Calculated properties

* NiPdSi$_{2}$ [P2$_{1}$/m, no. 11], isolated Ti impurity: r2SCAN meta-GGA heat of solution of titanium on the palladium sublattice -0.07 eV, ΔH$_{sol}$(Ti on Pd site) at saturation 1.61 eV, Ti_Pd defect relaxation volume ΔV$_{rel}$ 3.3 Å³